First-principles data

Crystal  Space group  Case  Functional  Electron affinity [eV]
Sr2CaMoO6  P21/c  (001) surface, ending in 2 O over CaMo, from the bulk band edges  HSE06  2.98
WPdSrO6  P312  (11-22)-oriented surface, terminated by O over 2 O, from the bulk band edges  HSE06  4.52
huntite CaMg3C4O12  -  (11-23)-oriented surface, terminated by O over 2 O and C, from the bulk band edges  HSE06  0.76
PdCaF4  I4/mcm  (100)-oriented surface, terminated by 2 F over CaPd, from the bulk band edges  HSE06  4.68
NbCa7Si4O17F  Pc  (010)-oriented surface, terminated by a half-occupied layer of O over O, 2 O (out of 3 O), a half-occupied layer of O and Si, from the bulk band edges  r2SCAN  3.81
CsLa2CuSe4  Cmcm  (001) surface, ending in Se over La, from the bulk band edges  r2SCAN+rVV10  3.86
GaSr3P3  Cmce  (001)-oriented surface, terminated by Sr over 2 Sr, from the bulk band edges  r2SCAN+rVV10  2.44
HfCa6O8  Fm-3m  (100)-oriented surface, terminated by O over Ca4O2, from the bulk band edges  r2SCAN  0.09
K4P2S6·4H2O  P21/c  (001) surface, ending in 2 H over SO and S, from the bulk band edges  r2SCAN  1.77
MoSc3O6  R-3  (11-23)-oriented surface, terminated by a half-occupied layer of O over a half-occupied layer of Mo, a half-occupied layer of O and O, from the bulk band edges  r2SCAN+U  2.07
Cd3Te2Se  Cc  (010)-oriented surface, terminated by Cd2TeSe over Cd2TeSe, from the bulk band edges  r2SCAN+rVV10  4.61
Sr3Ga3N5  P-1  (010) surface, ending in N over Sr, from the bulk band edges  HSE06  1.23
Y3IrO6  R-3  (14-50) surface, ending in YO2 over YIrO2, from the bulk band edges  r2SCAN  1.11
Bi2C3O9  I2_13  (111)-oriented surface, terminated by 3 O over 3 O and 3 O, from the bulk band edges  r2SCAN  3.15
CuSrPS4  I-4  (112)-oriented surface, terminated by S over SrCuP, from the bulk band edges  HSE06  3.10
TiBaOF4  Pbcm  (110)-oriented surface, terminated by F over Ba, from the bulk band edges  HSE06  2.79
MgCu2GeTe4  I-42m  (101)-oriented surface, terminated by a half-occupied layer of Mg over Te, from the bulk band edges  HSE06  4.65
Ni2MgO3  Immm  (010)-oriented surface, terminated by Ni2MgO3 over Ni2MgO3, from the bulk band edges  r2SCAN+U  1.53
anti-Ruddlesden-Popper Ca4Sb2O  I4/mmm  (101) surface, ending in Ca over Sb, from the bulk band edges  HSE06  1.81
cubic SnK2Br6  Fm-3m  (311)-oriented surface, terminated by Br (out of KBr3) over KBr2 (out of KBr3) and Sn, from the bulk band edges  HSE06  5.18
Co3Sb4O6F6  R3  (02-21)-oriented surface, terminated by a half-occupied layer of O2F2 over Sb, from the bulk band edges  r2SCAN+U  3.31
ordered Ba0.5Ca0.5As  P-6m2  (10-10)-oriented surface, terminated by Ca over 2 As, from the bulk band edges  HSE06  2.06
NaGaCr2O8  C2/m  (110) surface, ending in half a plane of O over Cr, half a plane of O and 2 O, from the bulk band edges  HSE06  6.73
SnHgTl2Se4  I-42m  (110)-oriented surface, terminated by a half-occupied layer of Tl over Se, from the bulk band edges  r2SCAN+rVV10  3.59